rSCAN gives a nanosheet of tin selenide (remark: doubtful) an IP of 5.72 eV.
HSE03 gives hafnium silicate [I4_1/amd, tetragonal] a computed min. direct gap of 7.357 eV.